Calculated properties

PbCdSTe [R3m] | PET-OMat-S (machine-learned potential) | arithmetic mean of the Voigt and Reuss shear moduli 15.22 GPa | VRH Young's modulus 41.24 GPa | elastic modulus C11 72.90 GPa | elastic modulus C12 39.82 GPa | elastic modulus C13 35.57 GPa | elastic modulus C33 60.02 GPa
ScSbO3 [No. 148] | MACE-MPA-0 (machine-learned potential) (remark: doubtful: it relaxed to a cell whose proportions differ from the given one's by over 8%) | arithmetic mean of the Voigt and Reuss shear moduli 26.86 GPa | VRH Young's modulus 69.38 GPa | elastic modulus C11 168.5 GPa | elastic modulus C12 81.42 GPa | elastic modulus C13 21.74 GPa | elastic modulus C33 44.89 GPa
ZnSiO3 ilmenite | DFT-PBEsol | arithmetic mean of the Voigt and Reuss shear moduli 67.69 GPa | VRH Young's modulus 182.9 GPa | elastic modulus C11 430.7 GPa | elastic modulus C12 163.1 GPa | elastic modulus C13 96.95 GPa
open-framework Si (Si24) | PET-OMat-S (machine-learned potential) | arithmetic mean of the Voigt and Reuss shear moduli 45.25 GPa | VRH Young's modulus 113.0 GPa | isotropic Poisson ratio (VRH) 0.248 | Vickers hardness predicted by an empirical model 6.833 GPa | polycrystalline longitudinal sound velocity 7.988 km s⁻¹ | polycrystalline shear wave velocity 4.622 km s⁻¹ [observed: Si (Fd-3m): shear modulus 68.1 GPa (Voigt average of single-crystal constants), Young's modulus 170 GPa, longitudinal speed of sound 9050 m/s (average value), transverse speed of sound 5.35 km/s (298 K, isotropic average from elastic moduli); Si (diamond, Fd-3m): Poisson's ratio 0.22 (single crystal), Knoop hardness 1150 kgf/mm² (300 K)]
Co5Ru3 [No. 187] | PET-OMat-S (machine-learned potential) | arithmetic mean of the Voigt and Reuss shear moduli 115.2 GPa | VRH Young's modulus 293.7 GPa | elastic modulus C11 394.8 GPa | elastic modulus C12 160.3 GPa | elastic modulus C13 112.2 GPa | elastic modulus C33 398.3 GPa
HfZr3S8 [No. 15] | MACE-MPA-0+D3(BJ) (machine-learned potential) | arithmetic mean of the Voigt and Reuss shear moduli 36.31 GPa | VRH Young's modulus 95.30 GPa
ZrNb2MoN4 [No. 10] | PET-OMat-S (machine-learned potential) | arithmetic mean of the Voigt and Reuss shear moduli 156.8 GPa | VRH Young's modulus 396.2 GPa
NaLaAsI [No. 123] | DFT-PBE | arithmetic mean of the Voigt and Reuss shear moduli 22.07 GPa | VRH Young's modulus 55.56 GPa | elastic modulus C11 85.33 GPa | elastic modulus C12 40.83 GPa | elastic modulus C13 10.91 GPa
Sn2CGe [No. 160] | SevenNet-0 (machine-learned potential) (remark: doubtful: it relaxed to a cell whose proportions differ from the given one's by over 8%) | arithmetic mean of the Voigt and Reuss shear moduli 17.27 GPa | VRH Young's modulus 47.76 GPa | elastic modulus C11 89.09 GPa | elastic modulus C12 47.25 GPa | elastic modulus C13 62.44 GPa | elastic modulus C33 97.43 GPa
BaSr2Sn3O9 [P-3m1] | rigid-ion Morse (force field) | arithmetic mean of the Voigt and Reuss shear moduli 92.13 GPa | VRH Young's modulus 230.6 GPa | elastic modulus C11 277.9 GPa | elastic modulus C12 92.96 GPa | elastic modulus C13 93.46 GPa | elastic modulus C33 275.7 GPa
TiSSe [No. 156], lattice parameters set to HfSSe values | PBE+D3(BJ) | arithmetic mean of the Voigt and Reuss shear moduli 17.01 GPa | VRH Young's modulus 36.65 GPa | elastic modulus C11 78.48 GPa | elastic modulus C12 8.68 GPa | elastic modulus C13 -1.76 GPa | elastic modulus C33 12.23 GPa
Mg2Zn3O5 [No. 44] | SevenNet-0 (machine-learned potential) | arithmetic mean of the Voigt and Reuss shear moduli 41.32 GPa | VRH Young's modulus 111.5 GPa | isotropic Poisson ratio (VRH) 0.349 | polycrystalline longitudinal sound velocity 6.390 km s⁻¹ | polycrystalline shear wave velocity 3.078 km s⁻¹ | elastic Debye temperature θD 445.5 K
CSiO4 [No. 20] | MACE-MPA-0 (machine-learned potential) | arithmetic mean of the Voigt and Reuss shear moduli 61.81 GPa | VRH Young's modulus 134.0 GPa | maximum zone-centre vibrational frequency of the computational cell 1184 1/cm
LiZn2InSe4 [No. 121] | PET-OMAD-S (machine-learned potential) | arithmetic mean of the Voigt and Reuss shear moduli 20.17 GPa | VRH Young's modulus 52.87 GPa | elastic modulus C11 61.68 GPa | elastic modulus C12 37.45 GPa | elastic modulus C13 38.27 GPa | elastic modulus C33 67.38 GPa
CoNiCu2 [Pmm2] | MACE-MPA-0 (machine-learned potential) | arithmetic mean of the Voigt and Reuss shear moduli 70.22 GPa | VRH Young's modulus 183.8 GPa | isotropic Poisson ratio (VRH) 0.309 | polycrystalline longitudinal sound velocity 5.339 km s⁻¹ | polycrystalline shear wave velocity 2.808 km s⁻¹ | elastic Debye temperature θD 415.3 K
2H-MoTe2 [No. 194] | rev-vdW-DF2 | arithmetic mean of the Voigt and Reuss shear moduli 30.98 GPa | VRH Young's modulus 73.94 GPa | elastic modulus C11 125.5 GPa | elastic modulus C12 31.30 GPa | elastic modulus C13 12.15 GPa
NbMoN2 [P-6m2] | PET-OMat-S (machine-learned potential) | arithmetic mean of the Voigt and Reuss shear moduli 191.9 GPa | VRH Young's modulus 479.0 GPa | elastic modulus C11 487.0 GPa | elastic modulus C12 193.1 GPa | elastic modulus C13 207.6 GPa | elastic modulus C33 702.7 GPa
ZrSiC2 [No. 156] | DFT-r2SCAN | arithmetic mean of the Voigt and Reuss shear moduli 36.40 GPa | VRH Young's modulus 101.8 GPa | elastic modulus C11 284.3 GPa | elastic modulus C12 95.31 GPa | elastic modulus C13 101.3 GPa
Mg2TiSiO6 [R3] | MACE-MPA-0 (machine-learned potential) | arithmetic mean of the Voigt and Reuss shear moduli 94.07 GPa | VRH Young's modulus 237.7 GPa | elastic modulus C11 348.4 GPa | elastic modulus C12 134.3 GPa | elastic modulus C13 72.90 GPa | elastic modulus C33 275.9 GPa
Cu2CdZnO4 [No. 123] | MACE-MPA-0 (machine-learned potential) | arithmetic mean of the Voigt and Reuss shear moduli 37.59 GPa | VRH Young's modulus 104.3 GPa | elastic modulus C11 187.9 GPa | elastic modulus C12 139.5 GPa | elastic modulus C13 136.3 GPa | elastic modulus C33 186.8 GPa
Zn2SeTe [No. 156] | Stillinger-Weber (force field) | arithmetic mean of the Voigt and Reuss shear moduli 32.74 GPa | VRH Young's modulus 86.17 GPa | elastic modulus C11 132.4 GPa | elastic modulus C12 63.28 GPa | elastic modulus C13 49.13 GPa | elastic modulus C33 118.7 GPa
Ni2Cu2In3Sn [Pmm2] | PET-OMat-S (machine-learned potential) | arithmetic mean of the Voigt and Reuss shear moduli 25.35 GPa | VRH Young's modulus 69.05 GPa
YAlO3 [Imma] | SevenNet-0 (machine-learned potential) | arithmetic mean of the Voigt and Reuss shear moduli 86.58 GPa | VRH Young's modulus 224.2 GPa
Cd2HgTe3 [No. 119] | vdW-DF2 | arithmetic mean of the Voigt and Reuss shear moduli 9.13 GPa | VRH Young's modulus 24.92 GPa | elastic modulus C11 46.55 GPa | elastic modulus C12 18.38 GPa | elastic modulus C13 27.48 GPa | elastic modulus C33 36.92 GPa
Fe2PtNi [No. 65] | MACE-MPA-0 (machine-learned potential) | arithmetic mean of the Voigt and Reuss shear moduli 84.58 GPa | VRH Young's modulus 221.7 GPa
γ-Fe | AM05 (remark: not the ground state; doubtful) | arithmetic mean of the Voigt and Reuss shear moduli 195.4 GPa | VRH Young's modulus 487.5 GPa | elastic modulus C11 475.2 GPa | elastic modulus C12 245.0 GPa | elastic modulus C44 278.5 GPa | isotropic Poisson ratio (VRH) 0.247 [observed: Young's modulus 120 GPa (austenite (fcc), 1185 K, dynamic technique), C11 154 GPa (γ (fcc), single crystal, 1428 K, adiabatic, approximate), C12 122 GPa (γ (fcc), single crystal, 1428 K, adiabatic, approximate), C44 77 GPa (γ (fcc), single crystal, 1428 K, adiabatic, approximate); Fe (Im-3m): shear modulus 82 GPa (polycrystal, electrolytic); Fe (α, bcc, Im-3m): Poisson's ratio 0.28]
MnFeAlAs [P21] | PET-OMat-S (machine-learned potential) | arithmetic mean of the Voigt and Reuss shear moduli 68.94 GPa | VRH Young's modulus 172.8 GPa
PbBi [No. 123] | SevenNet-0 (machine-learned potential) | arithmetic mean of the Voigt and Reuss shear moduli 5.23 GPa | VRH Young's modulus 15.12 GPa | elastic modulus C11 56.53 GPa | elastic modulus C12 39.12 GPa | elastic modulus C13 43.01 GPa | elastic modulus C33 47.24 GPa
C [Fd-3m] | DFT-PBEsol | arithmetic mean of the Voigt and Reuss shear moduli 526.0 GPa | VRH Young's modulus 1136 GPa | elastic modulus C11 1069 GPa | elastic modulus C12 141.5 GPa | elastic modulus C44 572.3 GPa [observed: shear modulus 535.7 GPa (diamond), Young's modulus 1200 GPa (diamond, 298 K), C11 1076 GPa (diamond, 300 K), C12 125 GPa (diamond, 300 K), C44 576 GPa (diamond, single crystal, 298 K, adiabatic)]
RhCo [No. 187] | PET-OMat-S (machine-learned potential) | arithmetic mean of the Voigt and Reuss shear moduli 107.6 GPa | VRH Young's modulus 257.5 GPa | elastic modulus C11 300.8 GPa | elastic modulus C12 64.35 GPa | elastic modulus C13 57.19 GPa | elastic modulus C33 312.9 GPa
Tl2LiInCl6 [P4/mmm] | PET-OMat-S (machine-learned potential) | arithmetic mean of the Voigt and Reuss shear moduli 9.07 GPa | VRH Young's modulus 23.57 GPa | elastic modulus C11 52.45 GPa | elastic modulus C12 13.81 GPa | elastic modulus C13 9.40 GPa | elastic modulus C33 22.39 GPa
B2NP [No. 160] | PET-OMAD-S (machine-learned potential) | arithmetic mean of the Voigt and Reuss shear moduli 174.1 GPa | VRH Young's modulus 413.2 GPa | elastic modulus C11 404.4 GPa | elastic modulus C12 91.97 GPa | elastic modulus C13 103.1 GPa | elastic modulus C33 611.1 GPa